Calculated properties

Calculations on an ordered monolayer of the phosphonic acid C2H7O3P (R-PO(OH)2 → RPO3H* + ½ H2, R = ethyl) on adsorbate-free NiAl(110) (4.33 molecules per square nanometre, with 1 in the computational cell) with optB88-vdW on rev-vdW-DF2 geometries (remark: not checked against measurements; noisy by about 0.05 eV) yield a φ (uncoated substrate) of 4.91 eV.

With optB88-vdW on rev-vdW-DF2 geometries, we obtain for an ordered monolayer of the phosphonic acid C18H39O3P (R-PO(OH)2 → RPO3* + H2, R = octadecyl) on clean Rh(111) single-crystal surface (3.22 molecules per square nanometre, with 1 in the computational cell) (remark: not checked against measurements; noisy by about 0.05 eV) a φ (uncoated substrate) of 5.46 eV.

Calculations on an ordered monolayer of the carboxylic acid C5H10O2 (R-COOH → RCOO* + ½ H2, R = butyl) on clean (001) surface of tetragonal, β-Mo$_{2}$N-structured W$_{2}$N (3.64 molecules per square nanometre, with 2 in the computational cell) with BEEF-vdW on rev-vdW-DF2 geometries (remark: not checked against measurements) yield a φ (uncoated substrate) of 4.18 eV.

With optB88-vdW on rev-vdW-DF2 geometries, we obtain for an ordered monolayer of the phosphonic acid C6H7O3P (R-PO(OH)2 → RPO3* + H2, R = phenyl) on clean Ir(111) single-crystal surface (5.24 molecules per square nanometre, with 2 in the computational cell) (remark: not checked against measurements; noisy by about 0.05 eV) a φ (uncoated substrate) of 5.77 eV.

With BEEF-vdW on rev-vdW-DF2 geometries, we obtain for an ordered monolayer of the carboxylic acid C7H6O2 (R-COOH → RCOO* + ½ H2, R = phenyl) on clean Al(111) single-crystal surface (3.63 molecules per square nanometre, with 1 in the computational cell) (remark: not checked against measurements) a φ (uncoated substrate) of 4.29 eV.

Calculations on an ordered monolayer of the amine C12H27N (R-NH2 → RNH2*, R = dodecyl) on bare CoSi2(111), ending in a Si-Co-Si trilayer (5.47 molecules per square nanometre, with 2 in the computational cell) with r2SCAN+rVV10 on rev-vdW-DF2 geometries (remark: not checked against measurements) yield a φ (uncoated substrate) of 5.34 eV.

Calculations on an ordered monolayer of the amine C4H11N (R-NH2 → RNH2*, R = butyl) on clean Cu(110) single-crystal surface (4.46 molecules per square nanometre, with 2 in the computational cell) with rev-vdW-DF2 (remark: not checked against measurements) yield a φ (uncoated substrate) of 4.72 eV.

Calculations on an ordered monolayer of the carboxylic acid C7H5F9O2 (R-COOH → RCOO* + ½ H2, R = 1H,1H,2H,2H-perfluorohexyl) on clean Ta(110) single-crystal surface (2.61 molecules per square nanometre, with 1 in the computational cell) with BEEF-vdW on rev-vdW-DF2 geometries (remark: not checked against measurements) yield a φ (uncoated substrate) of 5.01 eV.

With optB88-vdW on rev-vdW-DF2 geometries, we obtain for an ordered monolayer of the sulfonic acid C18H38O3S (R-SO3H → RSO3* + ½ H2, R = octadecyl) on clean W(110) single-crystal surface (4.72 molecules per square nanometre, with 1 in the computational cell) (remark: not checked against measurements; noisy by about 0.05 eV) a φ (uncoated substrate) of 5.07 eV.

With optB88-vdW on rev-vdW-DF2 geometries, we obtain for an ordered monolayer of the amine C4H11N (R-NH2 → RNH2*, R = butyl) on clean Ni(111) single-crystal surface (4.81 molecules per square nanometre, with 1 in the computational cell) (remark: not checked against measurements; noisy by about 0.05 eV) a φ (uncoated substrate) of 5.38 eV.

Calculations on an ordered monolayer of the phosphonic acid C4H11O3P (R-PO(OH)2 → RPO3H* + ½ H2, R = butyl) on bare WC(0001), ending in W (3.42 molecules per square nanometre, with 1 in the computational cell) with optB88-vdW on rev-vdW-DF2 geometries (remark: not checked against measurements; noisy by about 0.05 eV) yield a φ (uncoated substrate) of 5.07 eV.

Calculations on an ordered monolayer of the thiol C12H26S (R-SH → RS* + H*, R = dodecyl, H* on a surface anion) on adsorbate-free RuO$_{2}$(110) (2.55 molecules per square nanometre, with 1 in the computational cell) with r2SCAN+rVV10 on rev-vdW-DF2 geometries (remark: not checked against measurements; r2SCAN+rVV10's magnetism here may be an artefact) yield a φ (uncoated substrate) of 5.60 eV.